First-principles data

Calculations on cubic intermetallic LiCd3 [Pm-3m] with GGA-PBE (remark: doubtful) yield a volume per atom of 20.8 Å³ per atom.